Simulation summary

filled beta-Mn-type Mo₃Pt₂N, cell and coordinates from the r²SCAN meta-GGA
functional: r2SCAN with spin–orbit coupling + Boltzmann transport with a constant relaxation time
remark: the same calculation in r2SCAN missed its lab check on Hall coefficients for a constant mean free path
ordinary RH (295 K, B → 0): -8.72 ×10⁻¹⁰ m³/C

the reaction SiCl2* → SiCl* + Cl* on Co/Si-terminated CoSi(100)
functional: rev-vdW-DF2
remark: not checked against measurements
reaction energy for separately adsorbed reactants and products: -0.06 eV

a-InZnO (In:Zn = 1:5), O atom (neighbours Zn at 1.96 Å (which has 4 O), Zn at 1.97 Å (4 O), Zn at 2.08 Å (4 O), Zn at 2.18 Å (3 O); 2.72 Å from the defect) at an O vacancy (charge 0; the missing O was bonded to 4 Zn; nearest metals Zn at 1.4 Å, Zn at 1.7 Å, Zn at 2.1 Å, Zn at 2.5 Å and Zn at 3.6 Å)
functional: r2SCAN ΔSCF
remark: not checked against measurements; a learned potential made the glass
oxygen 1s core-level binding energy minus its mean value in the film without defects: -0.07 eV

interstitial O in amorphous In-Zn oxide (In:Zn = 1:1), at a site where it rests at charge 0 as a peroxide ion, with O bonded to Zn at 1.97 Å, In at 2.33 Å, In at 2.40 Å, and O bonded to In at 2.17 Å, Zn at 2.35 Å, In at 2.38 Å, Fermi level at the conduction band minimum, against ½O2
functional: r2SCAN meta-GGA
remark: a learned potential made the glass; not checked against measurements, and a related check on crystals missed; a single hole may be bound too weakly; one site in one model
E_form, charge state -1: 0.39 eV

a single Ru adatom at a B step (with a triangular microfacet), with Ti in every third site of its edge, of Ru(0001)
functional: r2SCAN+rVV10
remark: the adatom is metastable, as it's lower once it enters or rearranges the surface; the program warned about an electronic state; functionals disagree on its spin; the slab's magnetism may be an artefact; the added element's arrangement is assumed
energy change for attachment to the step from the lower terrace, relative to the terrace site: -0.644 eV

Ag_Si defect at a site 2.1 Å beneath the Ru/Si-terminated (110) surface of CsCl-structured RuSi
functional: rev-vdW-DF2
remark: this method missed its lab check on pure metals
E_f(Ag_Si) with respect to solid Ag and Si: 3.05 eV
segregation energy ΔE_seg referenced to a like site 4.2 Å beneath the surface (negative values favour this site): 0.20 eV

SnO₂ (P42/mnm) at a substitutional Cl doping level of 8.6×10²⁰/cm³ (1.56% of O positions), periodic neutral dopants on C2v sites, pristine r2SCAN cell, no SOC
functional: TASK on r2SCAN geometries
remark: not checked against measurements; another form is close in energy, and other methods may prefer it
dopant scattering strength for electrons 1.28 eV from the band edge at scattering vector 0.66 Å⁻¹, as rms matrix element times cell volume: 59 eV Å³

amorphous In-Ga-Zn oxide (In:Ga:Zn = 1:4:1), O atom (bonded to 2 Ga and 1 Zn; 1.58 Å from the defect) at an O vacancy holding two H (charge +2; as one H on metal and a hydroxyl; the missing O was bonded to 1 In and 2 Ga; nearest metals Ga at 1.6 Å, Ga at 2.0 Å, In at 2.6 Å, Ga at 3.2 Å and Ga at 3.3 Å)
functional: LAK on r2SCAN geometries
remark: such values missed their lab check; a learned potential made the glass
nuclear quadrupole coupling constant C_Q of ¹⁷O: 3.66 MHz